Simulation summary

compound & space group & theory & mn* parallel to the (001) plane [m_e] & electron m* (∥ c) [m_e] \\
\hline
RbTl2ScBr6 & R-3 & r²SCAN+rVV10 & 4.2 & 3.0 \\